DFT results

Q: What does r2SCAN give for HfZrCO [P4/mmm]?
A: The bulk modulus is 241 GPa.

Task: estimate the PET-MAD-S 1.6 (machine-learned potential) result for TaNbCN [P-3m1].
Answer: bulk modulus 242 GPa

Q: What does PET-OMat-S (machine-learned potential) give for Zr<sub>3</sub>Rh<sub>2</sub>NiGa<sub>3</sub> [P-62m]?
A: The bulk modulus is 140 GPa.

Q: What does rVV10 give for Al2TeSBr2 [P-1]?
A: The bulk modulus is 17 GPa.

Task: estimate the r2SCAN result for HfCrPt<sub>4</sub> [Pmmm] (remark: not the ground state; doubtful).
Answer: bulk modulus 201 GPa

Task: estimate the PBEsol result for MgLu<sub>2</sub>SiO<sub>6</sub> [R-3].
Answer: bulk modulus 155 GPa

Q: What does PET-OMat-S (machine-learned potential) give for RbMg<sub>4</sub>As<sub>3</sub> [P4/mmm]?
A: The bulk modulus is 25 GPa.

Task: estimate the PBEsol result for Ca<sub>2</sub>Pd<sub>2</sub>CoNiP<sub>4</sub> [C222].
Answer: bulk modulus 128 GPa

Task: estimate the HSE06 result for ordered Hf<sub>0.5</sub>Zr<sub>1.5</sub>In [P-3m1].
Answer: bulk modulus 107 GPa

Task: estimate the PET-OMat-S+D3(BJ) (machine-learned potential) result for KCdP [P4/nmm].
Answer: bulk modulus 35 GPa

Q: What does MACE-MPA-0 (machine-learned potential) give for CaIrPtSi<sub>2</sub> [I-4m2]?
A: The bulk modulus is 112 GPa.

Q: What does PBE0 give for Cs<sub>2</sub>PbF<sub>6</sub> [P-3m1]?
A: The bulk modulus is 19 GPa.

Q: What does PBEsol give for Ag2ZnSiSe2S2 [Pc]?
A: The bulk modulus is 65 GPa.

Task: estimate the MACE-MPA-0 (machine-learned potential) result for PbTa<sub>2</sub>O<sub>6</sub> [P4/mmm].
Answer: bulk modulus 194 GPa

Task: estimate the PBEsol result for Nb<sub>4</sub>Rh<sub>4</sub>SbAs<sub>3</sub> [P-43m].
Answer: bulk modulus 180 GPa

Q: What does PET-OMAD-S (machine-learned potential) give for Zr<sub>3</sub>Te [Pm-3n]?
A: The bulk modulus is 100 GPa.